First-principles data

hafnium ruthenium silicide (HfRu<sub>2</sub>Si) (Fm-3m) | LDA | computed minimum direct band gap: 0.292 eV
sodium cadmium indium bromide (NaCd<sub>2</sub>InBr<sub>6</sub>) (R3) | HSE06 | Hill shear modulus: 6.70 GPa | VRH-averaged elastic modulus E: 18.48 GPa | elastic constant C<sub>11</sub>: 36.57 GPa | elastic constant C<sub>12</sub>: 24.72 GPa | elastic constant C<sub>13</sub>: 19.03 GPa | elastic constant C<sub>33</sub>: 32.82 GPa
Zn<sub>2</sub>Ge<sub>2</sub>P<sub>3</sub>Sb (C2), -3.6% uniaxial strain parallel to [010] | PBEsol | computed energy gap: 0.50 eV
Cu2GaAlO4 (P-6m2) | PBEsol (remark: doubtful: two programs disagree under PBEsol) | harmonic mean of the directional hole effective masses: 1.717 mₑ